| Compound | Symmetry | Theory | Average nearest-neighbor distance around Sb (CN = 5) [Å] |
|---|---|---|---|
| Bi2Sb4O8S | P-1, no. 2 | GGA-PBEsol | 2.309 |